Computed values

a-InGaZnO4 at a low density of 4.75 g/cm³, O atom (bonded to 2 Ga and 1 Zn at 1.81 to 2.07 Å), defect-free, melt-quenched sample 4
functional: LAK on r2SCAN geometries
remark: such values missed their lab check; a learned potential made the glass
C_Q (e²qQ/h) of ¹⁷O: 3.81 MHz